Calculated properties

| Compound | Symmetry | Case | Functional | Remark | Result | expt. |
|---|---|---|---|---|---|---|
| HfTi3 | Amm2 | - | PET-OMat-S (machine-learned potential) | - | volume 18.7 Å³/atom | - |
| InCd2AgS4 | I-42m | -4.5% biaxial strain in the (001) plane | DFT-LDA | - | volume 23.2 Å³/atom | - |
| K2Rb2SeS | Pmn21 | - | HSE12s | - | hole mass (harmonic mean over directions) 1.743 m_e; shear modulus (Hill average) 9.41 GPa; Young's modulus (Hill average) 24.15 GPa; highest zone-centre vibration of the computed cell 188.2 cm⁻¹; energy of mixing from RbKS and RbKSe in the Pnma structure 3.335 meV/atom; Poisson's ratio (Hill average) 0.283 | - |
| B33 TiNi | Cmcm | -0.5% biaxial strain in the (001) plane | GGA-PBEsol | - | lowest optical phonon at the zone centre (negative if imaginary) 156.3 cm⁻¹ | - |
| fluorite-type lead fluoride | - | - | r²SCAN | - | shear modulus (Hill average) 24.79 GPa; Young's modulus (Hill average) 67.29 GPa; elastic constant C11 114.1 GPa; elastic constant C12 60.57 GPa; elastic constant C44 23.56 GPa; highest zone-centre vibration of the computed cell 332.5 cm⁻¹ | shear modulus 22.97 GPa (fluorite, single crystal, 300 K, Hill average of single-crystal constants, ultrasonic pulse), Young's modulus 60.6 GPa (β), C11 88.8 GPa (fluorite, single crystal), C12 47.2 GPa (fluorite, single crystal), C44 24.54 GPa (fluorite, single crystal) |
| Ca2SrO3 | Immm | - | rigid-ion Morse (force field) | - | shear modulus (Hill average) 24.97 GPa; Young's modulus (Hill average) 67.63 GPa; Poisson's ratio (Hill average) 0.354; longitudinal speed of sound in a polycrystal 5.421 km/s; transverse speed of sound in a polycrystal 2.575 km/s; elastic Debye temperature 343.3 K | - |
| CaBaOS | P63mc | - | r²SCAN | - | mean electron mass 0.38 m_e | - |
| HgSbO2I | P21/m | - | r²SCAN0 | - | theoretical band gap 3.37 eV | - |
| NbW3C2N2 | Pmm2 | - | PBEsol+SOC | - | density of states within about 0.2 eV of the Fermi level 0.261 states/eV per atom | - |
| Ba2Ga2Al2Se7S | Cm | - | DD-r²SCANH | - | theoretical band gap 3.62 eV | - |
| Li5KF6 | C2/m | - | TASK | - | mean electron mass 0.91 m_e | - |
| copper(I) tetracyanoborate | P-43m | +2.4% biaxial strain in the (111) plane | GGA-PBEsol | - | energy relative to the unstrained cell 3.579 meV/atom; mean in-plane stress, positive in tension 1.674 GPa | - |
| Zn2Mg2S3Se | Pm | +1.6% uniaxial strain along [010], other dimensions held | HSE | - | theoretical band gap 3.37 eV | - |
| Ga2CuLiSe4 | I-4 | +1.5% uniaxial strain along [110] | r²SCAN+D4 | - | theoretical smallest direct gap 1.327 eV | - |
| ErRbK2I6 | R3 | - | r²SCAN | - | lowest optical phonon at the zone centre (negative if imaginary) 27.36 cm⁻¹ | - |
| TaIrSi | F-43m | - | GGA-PBEsol | - | energy of formation -0.72 eV/atom | - |
| HfCl2I2 | P2/c | - | rVV10 | - | energy of formation -1.65 eV/atom | - |
| InLaF6 | R-3 | - | MGGAC | - | mean electron mass 0.81 m_e | - |
| CrC | Fm-3m | -0.8% biaxial strain in the (110) plane | GGA-PBEsol | without LO-TO splitting | top optical phonon 510 cm-1 | - |
| Ti2Mo2C3 | C2/m | on the lattice of Ti2Cr2C3 | GGA-PBEsol | - | density of states within about 0.2 eV of the Fermi level 0.363 states/eV per atom | - |
| monoclinic yttrium oxide | C2/m | +2.25% uniaxial strain along [100], other dimensions held | HSE | - | mean distance to the nearest neighbour 2.241 Å; shortest distance from Y to its first shell of neighbours 2.202 Å; longest distance from Y to its first shell of neighbours 2.776 Å | - |
| RuPtAl2 | P4/mmm | - | PET-MAD-S 1.6 (machine-learned potential) | without LO-TO splitting | top optical phonon 338 cm-1 | - |
| TiZrNSe | P-6m2 | - | PBEsol+DMFT | - | largest lasting moment of a d shell in the paramagnet 0.137 μB; largest instantaneous moment of a d shell 1.544 μB; mass enhancement of the quasiparticles 1.164 | - |
| HgCdC4N4S4 | I-4 | - | r²SCAN | - | volume 20.5 Å³/atom | - |
| potassium hexafluoroantimonate | R-3 | - | MS-B86bl | - | volume 18.4 Å³/atom | - |
| Hf2S4Br3Cl | P1 | - | SevenNet-0+D3(BJ) (machine-learned potential) | - | volume 24.3 Å³/atom | - |
| InAgRbF6 | C2 | - | GGA-PBEsol | doubtful: the average over energy may be far from the value at the Fermi level itself, and can even change the other way | density of states within about 0.2 eV of the Fermi level 0.621 states/eV per atom | - |
| Sn4BN3 | Pm-3m | - | PET-OMAD-S (machine-learned potential) | without LO-TO splitting | top optical phonon 524 cm-1 | - |
| PdY | Cmcm | - | HSE | - | lowest optical phonon at the zone centre (negative if imaginary) 91.89 cm⁻¹ | - |
| In4Al2NSb3As2 | Pm | - | PET-OMat-S (machine-learned potential) | - | bulk modulus 49 GPa | - |
| SrSn5 | P6/mmm | on the lattice of SrIn5 | HSE | - | density of states within about 0.2 eV of the Fermi level 0.369 states/eV per atom | - |
| NiCaSi2 | P63/mmc | - | r²SCAN+rVV10 | - | density of states within about 0.2 eV of the Fermi level 0.295 states/eV per atom | - |